r2SCAN molecular dynamics predicts that the recoil ejection of SiCl from the surface of bare buckled-dimer Si(100)-p(2×2) + Cl (6.8 nm⁻²) (9.526 eV of recoil energy imparted along the outward normal to the entire SiCl moiety, attached via 3 Si–Si bonds with its Si lying 1.94 Å beneath the topmost atom, 1.18 nm² simulation cell, 0 K, single run) has a perpendicular kinetic energy E_⊥ of SiCl at 9.72 fs of 8.56 eV, a perpendicular kinetic energy E_⊥ of SiCl at 20.2 fs of 6.45 eV, a perpendicular kinetic energy E_⊥ of SiCl at 33.85 fs of 3.97 eV, a perpendicular kinetic energy E_⊥ of SiCl at 50.62 fs of 2.57 eV, a perpendicular kinetic energy E_⊥ of SiCl at 69.29 fs of 1.84 eV and a perpendicular kinetic energy E_⊥ of SiCl at 91.63 fs of 1.25 eV.